[HSE06 on r²SCAN geometries] amorphous InGaZnO4, O atom (bonded to 1 In, 1 Ga and 2 Zn; 3.99 Å from the defect) at interstitial H (charge -1; as a hydroxyl; nearest metals Ga at 2.5 Å, Ga at 2.5 Å, Ga at 2.8 Å, Ga at 2.9 Å and In at 3.0 Å) (remark: such values missed their lab check; a learned potential made the glass; metals trap two of the electrons, and in HSE06 such forms are almost never as stable as charge +1; includes a lasting rearrangement of the glass): quadrupole coupling C_Q of ¹⁷O = -2.35 MHz